formula  space group  system  functional  result
AgNiLu<sub>2</sub>  #123  -  r2SCAN  square root of the Fermi-surface average of v_F² 6.35 10⁵ m/s; a-axis plasma energy ħω_p 5.78 eV; unscreened plasma frequency along b 5.78 eV; intraband plasma frequency for c-axis polarisation 5.49 eV
Mn<sub>2</sub>Ba<sub>3</sub>O<sub>8</sub>  #166  -  r2SCAN+U  calculated E<sub>g</sub> 2.13 eV
CdMgSeS  #156  -  r2SCAN  bulk modulus B 54 GPa
Zn<sub>2</sub>BaO<sub>3</sub>  #139  -  G0W0 with spin-orbit coupling  calculated E<sub>g</sub> 3.18 eV
Sb<sub>2</sub>S<sub>6</sub>O<sub>21</sub>  #2  -  HSE06+D3  formation energy per atom -1.27 eV/atom
Pd<sub>5</sub>YTe  #123  -  r2SCAN  bulk modulus B 128 GPa
MoBa<sub>2</sub>N<sub>3</sub>  #2  -  r2SCAN  calculated smallest direct band-gap energy E<sub>g</sub>,dir 0.78 eV
HgCuBa<sub>2</sub>O<sub>4</sub>  #123  -  r2SCAN  formation energy per atom -1.83 eV/atom
thortveitite-type Sc<sub>2</sub>Ge<sub>2</sub>O<sub>7</sub>  -  fluorine interstitial (F<sub>i</sub>)  r2SCAN  E<sub>bind</sub> (single F interstitial) 0.36 eV; volume change on inserting one F atom -4.9 Å³; change in total magnetic moment of the cell on adding one F atom 1 μB
AgCaO<sub>2</sub>  #12  -  HSEsol  V/N 13.1 Å³ per atom
Nd<sub>4</sub>TlTe<sub>3</sub>  #139  -  r2SCAN+rVV10  bulk modulus B 61 GPa
Sc<sub>2</sub>PTe  #166  -  r2SCAN  formation energy per atom -1.58 eV/atom